## SrZrAsPO8 (Cm)
r2SCAN meta-GGA results
ρ_calc: 3.947 g/cm³
mean NN distance: 1.720 Å
unit-cell edge length a: 8.380 Å
length of lattice vector b: 5.473 Å
length of lattice vector c: 7.578 Å
interaxial angle β in the conventional cell: 92.11 degrees

## GaIn2B2N5 (Cm)
r2SCAN meta-GGA results
ρ_calc: 6.360 g/cm³
mean NN distance: 1.747 Å
unit-cell edge length a: 15.55 Å
length of lattice vector b: 3.007 Å
length of lattice vector c: 4.563 Å
interaxial angle β in the conventional cell: 106.8 degrees

## KLi2SbSe2S2 (Fmm2)
r2SCAN meta-GGA results
ρ_calc: 3.198 g/cm³
mean NN distance: 2.549 Å
unit-cell edge length a: 9.646 Å
length of lattice vector b: 9.845 Å
length of lattice vector c: 8.678 Å
average nearest-neighbor distance around Se (CN = 3): 2.577 Å

## Hf2PtSeS3Te2 (Cm)
r²SCAN+D3(BJ) results
ρ_calc: 7.492 g/cm³
mean NN distance: 2.552 Å
unit-cell edge length a: 18.66 Å
length of lattice vector b: 3.737 Å
length of lattice vector c: 6.257 Å
interaxial angle β in the conventional cell: 93.23 degrees

## calcium gallium aluminum sulfide (CaGaAlS4) (Cmcm)
r2SCAN meta-GGA results
ρ_calc: 2.760 g/cm³
mean NN distance: 2.342 Å
unit-cell edge length a: 7.548 Å
length of lattice vector b: 11.31 Å
length of lattice vector c: 7.469 Å
mean bond length between the Ga site and its 4 nearest neighbours: 2.293 Å

## barium hafnium titanium phosphide (Ba3Hf2TiP6) (C2/m)
r2SCAN meta-GGA results
ρ_calc: 5.777 g/cm³
mean NN distance: 2.760 Å
unit-cell edge length a: 6.814 Å
length of lattice vector b: 11.79 Å
length of lattice vector c: 7.524 Å
interaxial angle β in the conventional cell: 107.6 degrees

## intermetallic TaIrPtAl (R3m)
DFT (PBEsol) results
ρ_calc: 16.02 g/cm³

## zinc mercury sulfide (ZnHg3S4) (R3m)
r2SCAN meta-GGA results
ρ_calc: 6.789 g/cm³
mean NN distance: 2.467 Å
unit-cell edge length a: 4.077 Å
length of lattice vector c: 40.53 Å
mean bond length between the S site and its 4 nearest neighbours: 2.512 Å